First-principles data

r²SCAN+D3(BJ) gives Mo at the P position (Mo(P)) in PNF2 (Cmc21) (1 in 8) (remark: doubtful) a largest local spin magnetic moment μ_spin of 0.535 Bohr magnetons.

GGA-PBEsol gives Al15SiP12As4 (Imm2) (remark: doubtful) a largest local spin magnetic moment μ_spin of 0.016 Bohr magnetons.

r²SCAN gives Gd2Hf2O7 (Fd-3m) a largest local spin magnetic moment μ_spin of 6.920 Bohr magnetons.

r²SCAN+D3(BJ)-ATM gives a neutral Zr-on-Te antisite (Zr(Te)) in a sheet of zirconium monotelluride (36-atom cell) a largest local spin magnetic moment μ_spin of 0.158 Bohr magnetons.

rVV10+SOC gives a two-dimensional crystal of UNI (P4/nmm) (2 layers) a largest local spin magnetic moment μ_spin of 1.687 Bohr magnetons and a max. abs. orbital moment on a single atom of 1.802 Bohr magnetons.

GGA-PBEsol predicts that Zn substituting for Cu in AgCuF6 (R-3) (1 in 4) has a largest local spin magnetic moment μ_spin of 0.441 Bohr magnetons.

HISS gives a (111) slab of K2VBr6 (Fm-3m) (11.7 Å film) a largest local spin magnetic moment μ_spin of 1.104 Bohr magnetons.

r²SCAN+rVV10 gives a (10-10) slab of Cu2FeAlO4 (P-3m1) (4.9 Å film) a largest local spin magnetic moment μ_spin of 3.867 Bohr magnetons.